Sc5Co2Cu (I4/mcm) / DFT-r2SCAN / mean spins by Hirshfeld partitioning (Co): 0.53 μB
Ba3InRh2O9 (P63/mmc) / r²SCAN shifted to the HSE06 gap / refractive index n (λ → ∞): 3.46 / high-frequency dielectric constant: 12.9 / 589 nm refractive index: 1.57 / birefringence in the long-wavelength limit: 2.097 / birefringence at a wavelength of 589 nm: 2.098 / absorption threshold for vertical transitions at α = 1 μm⁻¹: 0.97 eV
CuMgInTe3 (Cm) / r²SCAN+rVV10 / square root of the per-axis mean-square displacement (MSD) of Cu at 0 K: 0.055 Å / square root of the per-axis mean-square displacement (MSD) of Mg at 0 K: 0.063 Å / square root of the per-axis mean-square displacement (MSD) of In at 0 K: 0.044 Å / square root of the per-axis mean-square displacement (MSD) of Te at 0 K: 0.042 Å
TlCeCr2O8 (C2/m) / DFT-HSE06 / computed lowest direct bandgap: 1.96 eV
LiCrP2O7 (lithium chromium diphosphate) (P21) / r²SCAN+U / square root of the a-axis mean-square displacement of Li at 298 K: 0.126 Å / r.m.s. amplitude of vibration of lithium parallel to the b axis at 298 K: 0.109 Å / rms displacement of Li along c at 298 K: 0.120 Å / square root of the a-axis mean-square displacement of Cr at 298 K: 0.061 Å / r.m.s. amplitude of vibration of chromium parallel to the b axis at 298 K: 0.061 Å / rms displacement of Cr along c at 298 K: 0.064 Å
Zr4CoAu (P4/mmm), 197Au Mössbauer effect / DFT-r2SCAN / Mössbauer quadrupole splitting of gold: -1.94 mm/s / principal EFG component V_zz at the Au site: -18.3 ×10²¹ V/m² / quadrupole asymmetry parameter for gold: 0.00
ZrAuAl (P-6m2) / DFT-r2SCAN / magnitude of C_Q(Au): 426 MHz / highest zero-field quadrupole resonance frequency of the Au nuclei: 213 MHz
BiSb3Te6 (R3m), holes / r²SCAN + spin-orbit coupling (remark: The undoped crystal's own electrons and holes change the coefficient by 10 μV/K or more up to 10¹⁹ per cm³ at 300 K, up to 10¹⁹ at 600 K and up to 10²⁰ at 900 K, and the second set's often at heavier doping and lower temperature too. Those values hang on the gap, and on giving electrons and holes the same relaxation time. r2SCAN usually makes a gap too narrow. HSE06 gives these bands a gap of 0.13 eV) / thermoelectric power (TEP) at 600 K with doping of 1e+21 per cubic centimetre: 46 μV/K
MgCrSi2O6 (C2/c) / r²SCAN + spin-orbit coupling / Cr orbital magnetic moment (spin quantization axis along [1 0 −0.57]): -0.031 μ_B
tetragonal HfH2 (112) on a tetragonal Y2Ge2O7 (001) substrate / r²SCAN+rVV10 (remark: this method failed a lab check: work of separation) / work per unit area to separate the interface into two free surfaces: 2.01 J/m²
Zr3Co2IrGa3 (P-62m) / DFT-r2SCAN / mean spins by Hirshfeld partitioning (Co): 0.98 μB
double perovskite lanthanum zinc titanate, Nb incorporated on the Ti sublattice, at the chemical potential limit most favorable to the defect / r²SCAN with HSE06 band edges (remark: further charges may be stable) / defect formation energy at mid-gap: -0.36 eV
LaAuZn2In (I-4m2) / DFT-r2SCAN / principal EFG component V_zz at the Au site: -9.49 ×10²¹ V/m² / quadrupole asymmetry parameter for gold: 0.00
CaV2O6 (C2/m), Cl on O's site, site 4i at 0.09 0 0.73, in the growth that favours it most / r²SCAN with HSE06 band edges / defect formation energy at mid-gap: 0.42 eV
orthorhombic W2C (010) on a cubic ErAuSn (110) substrate / r²SCAN+rVV10 / shortest nearest-neighbor distance across the interface: 2.30 Å / interfacial dipole shift: 0.48 eV
CuAuNb2S4 (P-3m1) / DFT-r2SCAN / magnitude of C_Q(Au): 538 MHz / highest zero-field quadrupole resonance frequency of the Au nuclei: 269 MHz
CoRhPt (C2/m) / DFT-r2SCAN / principal EFG component V_zz at the Pt site: 5.67 ×10²¹ V/m² / quadrupole asymmetry parameter for platinum: 0.34
PtSi2 (Pnnm) / DFT-r2SCAN / principal EFG component V_zz at the Pt site: 24.3 ×10²¹ V/m² / quadrupole asymmetry parameter for platinum: 0.36
Na2CeYF8 (I-4m2) / r²SCAN+U shifted to the HSE06 gap / refractive index perpendicular to the c axis at 589 nm: 1.45 / refractive index at 589 nm for light polarized along c: 1.46
Pd3P2S8 (palladium thiophosphate) (P-3m1), Gd incorporated on the Pd sublattice, at the chemical potential limit most favorable to the defect / r²SCAN+rVV10 with HSE06 band edges / formation energy E_f of the defect with charge +1 for a Fermi level at the top of the valence band: 0.42 eV
hexagonal InGaO3 (P63/mmc) / DFT-r2SCAN / average linear thermal expansion coefficient at 1300 K: 7.7 10⁻⁶/K
andalusite (Al2SiO5), Ti incorporated on the Al sublattice, site 4e, (x, y, z) = (0, 0, 0.24), μ limit with the lowest defect E_form / r²SCAN with HSE06 band edges / formation energy E_f of the defect with charge 0 for a Fermi level at the top of the valence band: 0.61 eV
Cu5Au2Ge (I4/mmm) / DFT-r2SCAN / principal EFG component V_zz at the Au site: 3.78 ×10²¹ V/m² / quadrupole asymmetry parameter for gold: 0.00 / magnitude of C_Q(Au): 50.0 MHz / highest zero-field quadrupole resonance frequency of the Au nuclei: 25.0 MHz
Mn2FeRu (P4mm) / r²SCAN + spin-orbit coupling / MCA constant: -2.09 MJ/m³ / magnetic anisotropy energy (MAE): -0.23 meV per magnetic atom